r²SCAN+rVV10 gives rhombohedral IrSBr (space group R3̄, no. 148) a density of 8.46 g/cm³, an energy relative to the most stable decomposition products of 30 meV per atom and a cohesive energy of the solid of 4.48 eV atom⁻¹.

PBE gives rhombohedral Sc₃AlB₄O₁₂ (space group R32, no. 155) a density of 3.16 g/cm³, an energy relative to the most stable decomposition products of 179 meV per atom and a cohesive energy of the solid of 6.67 eV atom⁻¹.

r²SCAN+rVV10 predicts that trigonal Ca₂SeBr₂ (space group P3̄m1, no. 164) has a density of 3.59 g/cm³, an energy relative to the most stable decomposition products of 1 meV per atom and a cohesive energy of the solid of 4.33 eV atom⁻¹.

r2SCAN gives rhombohedral SnLi₈Si (space group R3̄m, no. 166) a density of 2.02 g/cm³, an energy relative to the most stable decomposition products of 30 meV per atom, a cohesive energy of the solid of 2.35 eV atom⁻¹ and an electronic DOS g(EF) of 0.18 per eV per atom.